Calculated properties

When a substitutional copper impurity at the titanium site (Cu_Ti) in rutile titanium dioxide (charge -1, spin 1, about D2h symmetry, nucleus: Ti with 6 O at 1.92 to 2.04 Å, 3.52 Å from the atom with the most spin, mean of 4 alike) is calculated with HSE06 (remark: hardly checked against measurements for such a metal), the isotropic ⁴⁷Ti hyperfine coupling a is -0.71 MHz and the axial ⁴⁷Ti hyperfine coupling b (A∥ = a + 2b) is -0.21 MHz.